{"formula": "Mg2Y2O5", "sg": "No. 194", "case": "cell parameters taken from Mg2Sc2O5", "xc": "r2SCAN", "remark": "doubtful", "hole conductivity effective mass (directional harmonic mean) [m_0]": 1.408}
{"formula": "MoAsP", "sg": "No. 29", "case": "(001) in-plane biaxial strain of +1%", "xc": "HSE06", "electronic DOS in a window of about ±0.4 eV centered on the Fermi energy [states/eV per atom]": 0.141, "strain energy Es [meV atom⁻¹]": 3.607, "half-trace of the in-plane stress tensor (compression negative) [GPa]": 3.613}
{"formula": "Cr4CN", "sg": "No. 119", "xc": "MACE-MPA-0 (machine-learned potential)", "cell volume per atom [Å³ per atom]": 9.7}
{"formula": "Sc5PtAu4", "sg": "P4/mmm", "xc": "SCAN+rVV10", "heat of formation [eV per atom]": -1.16}